With optB88-vdW, we obtain for La2LuAlO6 in C2/m, no. 12 a hole mass (harmonic mean over directions) of 1.418 m_e.

Calculations on ordered AlTa0.5Nb0.5O4 in I-4m2, no. 119 with DFT (LDA) yield a hole mass (harmonic mean over directions) of 2.101 m_e.

Calculations on ZnGaAlSe4 in I-4, no. 82 with DFT (LDA) yield a hole mass (harmonic mean over directions) of 0.319 m_e, a shear modulus (Hill average) of 28.63 GPa, a Young's modulus (Hill average) of 71.52 GPa, an elastic constant C11 of 69.24 GPa and an elastic constant C12 of 33.33 GPa.

With DFT-PBE, we obtain for Ca2SrTi3O9 in Amm2, no. 38 (-4.5% uniaxial strain along [100], other dimensions held) a hole mass (harmonic mean over directions) of 1.216 m_e.

With DFT-PBEsol, we obtain for LaAs3O8 in Cm, no. 8 (at 3 GPa) a hole mass (harmonic mean over directions) of 1.796 m_e.

Calculations on MgCdZn4O6 in P3m1, no. 156 (+1.5% uniaxial strain along [1-100], other dimensions held) with DFT-PBEsol (remark: doubtful: the gap is so narrow that the bands may be inverted) yield a hole mass (harmonic mean over directions) of 0.545 m_e.

Calculations on ordered Ba0.5Ca0.5HfO3 in P4/mmm, no. 123 with SCAN (remark: doubtful) yield a hole mass (harmonic mean over directions) of 1.276 m_e.

Calculations on ordered MgIn0.5Ga1.5O4 in R-3m, no. 166 with mBJ (remark: doubtful) yield a hole mass (harmonic mean over directions) of 1.862 m_e.

With DFT-PBEsol, we obtain for ordered Cd0.5Zn0.5Sc2O4 in F-43m, no. 216 (on the lattice of CdZnIn4O8) (remark: doubtful) a hole mass (harmonic mean over directions) of 0.909 m_e.

Calculations on Mg2Ge3O8 in P6_3mc, no. 186 with DFT-PBE (remark: doubtful) yield a hole mass (harmonic mean over directions) of 3.795 m_e.

With DFT-PBEsol, we obtain for ordered Sc0.5Al0.5N in R-3m, no. 166 (-1% biaxial strain in the (10-10) plane) a hole mass (harmonic mean over directions) of 0.483 m_e, an energy relative to the unstrained cell of 3.385 meV/atom and a mean in-plane stress, positive in tension of -5.419 GPa.

With DFT-r2SCAN, we obtain for w-BN in P63mc a hole mass (harmonic mean over directions) of 0.666 m_e.

Calculations on ordered Ga0.2Al0.8P in Imm2, no. 44 (+0.5% uniaxial strain along [010]) with LAK yield a hole mass (harmonic mean over directions) of 0.363 m_e.

Calculations on AgZn2GaO4 in P2/m, no. 10 (at 4 GPa) with PBE+D3 yield a hole mass (harmonic mean over directions) of 0.668 m_e.

With GLLB-SC, we obtain for SnSi5Ge6 in Pm, no. 6 (-1.6% uniaxial strain along [100]) a hole mass (harmonic mean over directions) of 0.163 m_e.

With GLLB-SC, we obtain for alpha-PbO2-type GeO2 a hole mass (harmonic mean over directions) of 0.962 m_e.

With DFT-PBE, we obtain for ordered Mg0.25Cd0.5Hg0.25Te in Amm2, no. 38 a hole mass (harmonic mean over directions) of 0.104 m_e, a shear modulus (Hill average) of 12.94 GPa and a Young's modulus (Hill average) of 34.54 GPa.

Measurements on TiO2 (anatase, I41/amd) find a hole mass of 0.8 m_e. Calculations on fluorite TiO2 in Fm-3m with DFT-PBE yield a hole mass (harmonic mean over directions) of 0.572 m_e.

Calculations on Sn3PtSe8 in C2/m, no. 12 (+1% biaxial strain in the (001) plane, other dimensions held) with rev-vdW-DF2 yield a hole mass (harmonic mean over directions) of 0.242 m_e, an energy relative to the unstrained cell of 1.293 meV/atom and a mean in-plane stress, positive in tension of 0.845 GPa.

Calculations on SnSi5C6 in P31m with DFT-PBEsol yield a hole mass (harmonic mean over directions) of 0.693 m_e.

Calculations on Ga2BP3 in P3m1 with DFT-r2SCAN yield a hole mass (harmonic mean over directions) of 0.246 m_e.

Calculations on GaAl7P8 in Pm (-2% uniaxial strain along [010]) with LAK yield a hole mass (harmonic mean over directions) of 0.466 m_e.

With DFT-PBEsol, we obtain for HfGeSi2O8 in Immm, no. 71 (on the lattice of HfSnSi2O8) a hole mass (harmonic mean over directions) of 1.585 m_e.

Calculations on Cd2ZnS2Se in Imm2, no. 44 with TASK yield a hole mass (harmonic mean over directions) of 0.403 m_e.